CsTiF4 in Pmna | r²SCAN+U | heat of formation: -3.55 eV atom⁻¹